lanthanum interstitial in amorphous Ga2O3, total cell charge +1, mean over cells of the lowest-energy site / DFT-r2SCAN (remark: this method missed its lab check; a learned potential made the glass) / distance from La to its nearest atom: 2.29 Å
interstitial La atom in amorphous SiOC with 9% C and no H, total cell charge 0, mean over cells of the lowest-energy site / DFT-r2SCAN (remark: this method missed its lab check; the glass is a bond-switching model) / distance from La to its nearest atom: 2.21 Å
interstitial La atom in organosilicate glass (SiCOH) with CH3:Si = 1:1, total cell charge 0, mean over cells of the lowest-energy site / DFT-r2SCAN (remark: this method missed its lab check; the glass is a bond-switching model) / distance from La to its nearest atom: 2.18 Å